dissociation step *RuO(OH) → *RuO + *OH on the (0001) facet of Ru; optB88-vdW//rev-vdW-DF2 (remark: the same calculation in rev-vdW-DF2 missed its lab check); forward barrier Ea,fwd, referenced to the adsorbed reactant: 0.72 eV
decomposition of surface-bound Al(CH₃)₂F to surface-bound Al(CH₃)₂ and fluorine adatom on Mo(110); r2SCAN+rVV10//rev-vdW-DF2 (remark: the same calculation in rev-vdW-DF2 missed its lab check; a pose with a barely broken bond is lower); forward barrier Ea,fwd, referenced to the adsorbed reactant: 0.54 eV
decomposition of surface-bound CH₃CHC(O)CHCHCHC to surface-bound CH₂CHC(O)CHCHCHC and hydrogen adatom on Rh(111); r2SCAN+rVV10//rev-vdW-DF2 (remark: the same calculation in rev-vdW-DF2 missed its lab check; the slab's lower magnetic state isn't used); forward barrier Ea,fwd, referenced to the adsorbed reactant: 0.63 eV
MoSi₂(101̄1) surface reaction CHCHCHCHCH* → CHCHCHCCH* + H* (hexagonal crystal structure, Si-terminated slab); RPBE//rev-vdW-DF2; forward barrier Ea,fwd, referenced to the adsorbed reactant: 1.04 eV
SiF₂N(CH₃)₂_ads → SiFN(CH₃)₂_ads + F_ads on silicon-terminated TiSi₂(111) with the C54 structure; RPBE//rev-vdW-DF2; forward barrier Ea,fwd, referenced to the adsorbed reactant: 0.70 eV
SiH₂OCH(CH₂N(CH₃)₂)(CH₃)* + H* formation from SiH₃OCH(CH₂N(CH₃)₂)(CH₃)* on (111)-oriented, Ni/Si-terminated NiSi; r2SCAN+rVV10//rev-vdW-DF2 (remark: the same calculation in rev-vdW-DF2 missed its lab check; the saddle has no imaginary mode on a rigid slab; it probably has a faster way to split; DFT didn't follow the whole path); forward barrier Ea,fwd, referenced to the adsorbed reactant: 0.96 eV; transition-state energy relative to the gas-phase reactant: -0.34 eV